Computed values

When Zr2CN (R-3m, rhombohedral) is calculated with PBEsol, the lattice constant a is 3.262 Å, the lattice constant c is 15.99 Å, the density is 7.047 g/cm³, the mean distance to the nearest neighbour is 2.304 Å and the shortest distance between two atoms is 2.301 Å.
When an Ir dopant on a Pt site (Ir_Pt) in Cs2PtC2 (P-3m1, trigonal) (1 of 6 replaced) is calculated with r2SCAN, the lattice constant a is 5.711 Å, the lattice constant c is 5.210 Å, the mean distance from the doped site to its 2 nearest neighbours is 1.966 Å and the change in volume per atom is 0.412 %.